Q: What does DFT (r2SCAN) give for Mg at the Σ9 (114)[1-10] symmetric tilt grain boundary in fcc Cu (substituting on the most open Cu site, one solute atom per 1.08 nm²) (remark: this method missed its lab check)?
A: The segregation energy from a substitutional site in bulk Cu (negative if bound) is -0.50 eV.

Task: estimate the RPBE on r²SCAN geometries result for substitutional zinc on the nitrogen site (Zn$_{N}$) in divanadium nitride (space group P$\bar{3}$1m) (lowest-energy inequivalent site, rich limits bounded by the elemental phases or spontaneous vacancy formation, competing compounds not considered) (remark: not checked against measurements).
Answer: solution energy (V-rich, Zn from bulk Zn) 3.86 eV and solution energy (N-rich, Zn from bulk Zn) 6.41 eV

Q: What does HSE06 ΔSCF on r²SCAN geometries give for an In atom (neighbours O at 2.12, 2.14, 2.15, 2.17 and 2.24 Å; H at 2.07 Å; nearest metal In at 3.18 Å; 2.07 Å from the defect) at an O vacancy holding two H (charge +2; as one H on metal and a hydroxyl; the missing O was bonded to 3 In; nearest metals In at 2.1 Å, In at 2.1 Å, In at 2.2 Å, In at 3.0 Å and In at 3.5 Å) in amorphous multicomponent oxide with In, Ga and Zn cations in a mole ratio of 4:1:1 (remark: not checked against measurements; a learned potential made the glass; the structure isn't a minimum in HSE06; without the cell's charged background, about 0.2 eV higher per unit of positive charge)?
A: The core-level In 3d binding-energy shift (relative to its element's mean in the defect-free film) is 0.26 eV.

Q: What does DFT (r2SCAN) give for the silicon-oxygen pair (Si$_{Hf}$–O$_{i}$) in HZO (space group Pc) (polar orthorhombic phase, Hf and Zr in alternate (001) planes, charge -2, at a 3-fold site of O, C1 symmetry, atom: the defect's O, with 1 Si, 1 Hf, 1 Zr and 6 O as neighbours)?
A: The on-site force constant (stiffest axis, with all other atoms held) is 31.9 eV/Å², the on-site force constant (middle axis, with all other atoms held) is 17.1 eV/Å² and the on-site force constant (softest axis, with all other atoms held) is 6.58 eV/Å².

Q: What does RPBE//rev-vdW-DF2 give for the reaction Ru(CH2CHCHCH2)(PhEt)(g) + 6 N2H4(g) → Ru(s) + 12 HCN(g) + 14 H2(g) (PhEt: ethylbenzene) (remark: this method missed its lab check, putting depositions too far uphill)?
A: The electronic reaction energy is 11.71 eV, the reaction free energy with each gas at 1 bar (200 °C) is -4.88 eV, the reaction free energy with each gas at 1 bar (300 °C) is -7.54 eV and the reaction free energy with each gas at 1 bar (400 °C) is -10.24 eV.

Q: What does r²SCAN+rVV10 give for 2H-MoS2 (P63/mmc) with F on 2.08% of the S sites (7.7×10²⁰ cm⁻³) (bulk layered crystal, periodic array of neutral dopants, at the undoped r2SCAN+rVV10 lattice, site symmetry m) (remark: not checked against measurements; another form is close in energy, and other methods may prefer it)?
A: The mean linear lattice strain if the cell were freed is -0.087 %, the lattice strain along c if the cell were freed is -0.088 %, the lattice strain perpendicular to c if the cell were freed is -0.087 %, the linear lattice strain per dopant density is -1.14 Å³ and the calculated change in the band gap from the dopants' lattice strain alone is -0.003 eV.

Task: estimate the optB88-vdW on rev-vdW-DF2 geometries result for an ordered monolayer of the thiol C12H23F3S (R-SH → RS* + ½ H2, R = 12,12,12-trifluorododecyl) on clean Ag(111) single-crystal surface (3.97 molecules/nm², 2 per cell) (remark: not checked against measurements; without the metal adatoms that real thiolates bind).
Answer: reaction energy per molecule (from the uncoated surface and the gas, negative if favourable) -2.12 eV

Task: estimate the DFT (r2SCAN) result for an In atom (bonded to 6 O; 3.65 Å from the defect) at an O vacancy with one H 2.3 Å away (charge -1; as H on metal; the missing O was bonded to 2 In and 1 Ga; the metals nearest to the vacant site are Ga at 1.4 Å, In at 1.8 Å, In at 2.2 Å, Ga at 3.3 Å and Zn at 3.5 Å) in a-InGaZnO$_4$ cooled at a rate of 3 × 10¹² K/s (remark: not checked against measurements; a learned potential made the glass; metals trap two of the electrons, and in HSE06 such forms are almost never as stable as charge +1; without the cell's charged background, about 0.2 eV higher per unit of positive charge; with the core hole its sign may differ).
Answer: initial-state In 1s binding-energy shift (relative to its element's mean in the defect-free film) -0.21 eV and initial-state In 1s binding-energy shift (relative to the same atom without the defect) -0.08 eV